Calculations on tetragonal Zr2Se (P4/nmm, #129) with r²SCAN+rVV10 yield a mass density of 6.78 g/cm^3, a decomposition energy ΔEd (compound minus competing phases) of 84 meV atom⁻¹, an atomisation energy per atom of 5.89 eV atom⁻¹ and a N(EF) of 0.48 per eV per atom. With r2SCAN meta-GGA, we obtain for cubic IrOsTiMg (F-43m, #216) a V/N of 15 Å³ per atom.